Computed values

At the r2SCAN+rVV10 level, the etch step (*O)3Si(OH) + HF(g) → (*O)3SiF + H2O(g) (HF replacing OH) on amorphous SiO2 surface with OSiMe3 and OH coverages of 2.1 and 2.1 nm⁻², respectively (reaction site: Si, initial bonds to O: 1.60, 1.61, 1.62 and 1.65 Å, bond broken: 1.62 Å, cell area: 1.45 nm²) (remark: one patch of a glass that a learned potential made; one site of one small amorphous model) shows a vibrational zero-point correction to ΔE‡ with respect to the pre-reaction adsorption complex of -0.07 eV, a ΔE_ZPE of the transition state vs. separated reactants of 0.02 eV, a zero-point energy term in the adsorption energy of the pre-reaction complex of 0.09 eV and a ΔZPE of reaction (isolated reactants to isolated products) of 0.01 eV.

According to DD-PBE0 + transition-state theory with r2SCAN prefactors, interstitial H in a-InGaZnO4 at a reduced density of 4.75 g/cm³ (independent structural model 7 with 168 atoms) (remark: a learned potential made the glass; the activation energy is too high, to judge by measurements) has a log10 D_eff [cm²/s] (T = 100 °C, E_F = CBM, trapping at q = -1) of -37.4, a log10 D_eff [cm²/s] (T = 200 °C, E_F = CBM, trapping at q = -1) of -29.6, a log10 D_eff [cm²/s] (T = 300 °C, E_F = CBM, trapping at q = -1) of -24.6 and a log10 D_eff [cm²/s] (T = 400 °C, E_F = CBM, trapping at q = -1) of -21.1.